Simulation summary

thallium cerium telluride (Tl3CeTe3) (space group No. 11) was studied in r2SCAN+rVV10, where its avg. Bader charge (Tl) equals 0.41 e, its avg. Bader charge (Ce) equals 1.67 e and its avg. Bader charge (Te) equals -0.97 e. Nb8N (space group P42/mnm) was studied in DFT (r2SCAN), where its avg. Bader charge (Nb) equals 0.22 e and its avg. Bader charge (N) equals -1.78 e. Within r2SCAN+U, Li2MoO3 (space group C2/m) is found to have an avg. Bader charge (Li) of 0.90 e, an avg. Bader charge (Mo) of 2.25 e and an avg. Bader charge (O) of -1.35 e. chalcopyrite MgSiN2 (space group I-42d) was studied in DFT (r2SCAN), where its avg. Bader charge (Mg) equals 1.70 e, its avg. Bader charge (Si) equals 3.16 e and its avg. Bader charge (N) equals -2.43 e. ordered Cs0.5K0.5BeCl3 (space group No. 15) was studied in r2SCAN+rVV10, where its avg. Bader charge (Cs) equals 0.89 e, its avg. Bader charge (K) equals 0.88 e, its avg. Bader charge (Be) equals 1.72 e and its avg. Bader charge (Cl) equals -0.87 e. lanthanum platinum gallium arsenide (La2Pt4Ga3As) (space group No. 115) was studied in DFT (r2SCAN), where its avg. Bader charge (La) equals 1.68 e, its avg. Bader charge (Pt) equals -1.16 e, its avg. Bader charge (Ga) equals 0.47 e and its avg. Bader charge (As) equals -0.14 e. Within DFT (r2SCAN), strontium bismuth oxide (Sr2Bi2O5) (space group No. 62) is found to have an avg. Bader charge (Sr) of 1.63 e, an avg. Bader charge (Bi) of 1.65 e and an avg. Bader charge (O) of -1.31 e. Within r2SCAN+rVV10, C12H16B2Mg (space group P21/c) is found to have an avg. Bader charge (Mg) of 1.71 e, an avg. Bader charge (B) of 1.97 e, an avg. Bader charge (C) of -0.51 e and an avg. Bader charge (H) of 0.03 e. sodium silver indium sulfide (NaAgIn2S4) (space group No. 82) was studied in r2SCAN+rVV10, where its avg. Bader charge (Na) equals 0.85 e, its avg. Bader charge (Ag) equals 0.43 e, its avg. Bader charge (In) equals 1.35 e and its avg. Bader charge (S) equals -0.99 e. LiAc2RhO6 (space group C2/m) was studied in DFT (r2SCAN), where its avg. Bader charge (Li) equals 0.90 e, its avg. Bader charge (Rh) equals 1.75 e, its avg. Bader charge (Ac) equals 2.29 e and its avg. Bader charge (O) equals -1.21 e. Within r2SCAN+rVV10, Y4GeBi2 (space group No. 122) is found to have an avg. Bader charge (Y) of 1.49 e, an avg. Bader charge (Ge) of -2.25 e and an avg. Bader charge (Bi) of -1.86 e. Within DFT (r2SCAN), the Co-Pt compound Co3Pt (space group No. 47) is found to have an avg. Bader charge (Co) of 0.24 e and an avg. Bader charge (Pt) of -0.73 e. Within r2SCAN+rVV10, platinum iridium telluride (PtIrTe6) (space group No. 148) is found to have an avg. Bader charge (Pt) of -0.50 e, an avg. Bader charge (Ir) of -0.44 e and an avg. Bader charge (Te) of 0.16 e. Mg2RhIrO8 (space group Cmmm) was studied in DFT (r2SCAN), where its avg. Bader charge (Mg) equals 1.77 e, its avg. Bader charge (Rh) equals 1.89 e, its avg. Bader charge (Ir) equals 2.40 e and its avg. Bader charge (O) equals -0.98 e. Within r2SCAN+rVV10, RbAgCeBr6 (space group P-31c) is found to have an avg. Bader charge (Rb) of 0.86 e, an avg. Bader charge (Ag) of 0.56 e, an avg. Bader charge (Ce) of 2.07 e and an avg. Bader charge (Br) of -0.58 e. Within r2SCAN+U, CsMnPO3F3 (space group P21) is found to have an avg. Bader charge (Cs) of 0.93 e, an avg. Bader charge (Mn) of 2.00 e, an avg. Bader charge (P) of 3.90 e, an avg. Bader charge (O) of -1.51 e and an avg. Bader charge (F) of -0.77 e. the Ca-Ni-Cu-Zn compound CaNiCuZn (space group No. 160) was studied in DFT (r2SCAN), where its avg. Bader charge (Ca) equals 1.38 e, its avg. Bader charge (Ni) equals -0.69 e, its avg. Bader charge (Cu) equals -0.53 e and its avg. Bader charge (Zn) equals -0.16 e. hafnium molybdenum germanide (Hf4MoGe3) (space group No. 140) was studied in DFT (r2SCAN), where its avg. Bader charge (Hf) equals 1.17 e, its avg. Bader charge (Mo) equals 0.01 e and its avg. Bader charge (Ge) equals -1.56 e. zirconium gallium antimonide (ZrGaSb) (space group No. 43) was studied in DFT (r2SCAN), where its avg. Bader charge (Zr) equals 1.29 e, its avg. Bader charge (Ga) equals -0.44 e and its avg. Bader charge (Sb) equals -0.85 e. Within r2SCAN+U, Tl2Ni2TeO6 (space group No. 12) is found to have an avg. Bader charge (Tl) of 0.76 e, an avg. Bader charge (Ni) of 1.31 e, an avg. Bader charge (Te) of 3.31 e and an avg. Bader charge (O) of -1.24 e. Within DFT (r2SCAN), ordered Ba0.5Ca0.5AgIn (space group No. 164) is found to have an avg. Bader charge (Ba) of 1.28 e, an avg. Bader charge (Ca) of 1.37 e, an avg. Bader charge (Ag) of -0.89 e and an avg. Bader charge (In) of -0.43 e. Within DFT (r2SCAN), CaPtCuSi2 (space group I-4m2) is found to have an avg. Bader charge (Ca) of 1.41 e, an avg. Bader charge (Pt) of -1.61 e, an avg. Bader charge (Cu) of -0.12 e and an avg. Bader charge (Si) of 0.16 e. the Eu-Ag-Al compound EuAg2Al3 (space group No. 191) was studied in DFT (r2SCAN), where its avg. Bader charge (Eu) equals 1.32 e, its avg. Bader charge (Ag) equals -1.36 e and its avg. Bader charge (Al) equals 0.47 e. the Fe-Ni-Pt compound Fe4Ni5Pt4 (space group No. 87) was studied in DFT (r2SCAN), where its avg. Bader charge (Fe) equals 0.73 e, its avg. Bader charge (Ni) equals -0.05 e and its avg. Bader charge (Pt) equals -0.67 e. the Sc-Mg compound Sc5Mg4 (space group No. 193) was studied in DFT (r2SCAN), where its avg. Bader charge (Sc) equals 0.72 e. ordered Cs1.5K0.5PoO3 (space group No. 164) was studied in r2SCAN+rVV10, where its avg. Bader charge (Cs) equals 0.84 e, its avg. Bader charge (K) equals 0.87 e, its avg. Bader charge (Po) equals 1.93 e and its avg. Bader charge (O) equals -1.21 e. Within DFT (r2SCAN), HfTi3N4 (space group Cmmm) is found to have an avg. Bader charge (Hf) of 2.13 e, an avg. Bader charge (Ti) of 1.81 e and an avg. Bader charge (N) of -1.89 e. silver iridium chloride (Ag3IrCl8) (space group No. 21) was studied in r2SCAN+rVV10, where its avg. Bader charge (Ag) equals 0.75 e, its avg. Bader charge (Ir) equals 1.16 e and its avg. Bader charge (Cl) equals -0.42 e. rubidium cadmium indium fluoride (RbCdInF6) (space group No. 74) was studied in DFT (r2SCAN), where its avg. Bader charge (Rb) equals 0.95 e, its avg. Bader charge (Cd) equals 1.51 e, its avg. Bader charge (In) equals 2.20 e and its avg. Bader charge (F) equals -0.78 e. BaCu2Ge2 (space group P4/nmm) was studied in DFT (r2SCAN), where its avg. Bader charge (Ba) equals 1.23 e, its avg. Bader charge (Cu) equals -0.19 e and its avg. Bader charge (Ge) equals -0.43 e. Within r2SCAN+rVV10, ordered GaSb0.75As0.25 (space group No. 215) is found to have an avg. Bader charge (Ga) of 0.46 e, an avg. Bader charge (Sb) of -0.38 e and an avg. Bader charge (As) of -0.70 e. Within DFT (r2SCAN), the Sr-Pd-Pt compound Sr2PdPt (space group No. 225) is found to have an avg. Bader charge (Sr) of 1.33 e, an avg. Bader charge (Pd) of -1.10 e and an avg. Bader charge (Pt) of -1.56 e.